RPA, on RPBE's structures predicts that a NiYC2(111) slab in No. 38 has an adsorption energy of CO in the random phase approximation of -1.38 eV.
HSE06 hybrid DFT predicts that MgAg2SiTe4 in No. 121 has a formation energy from the elements of -0.38 eV atom⁻¹.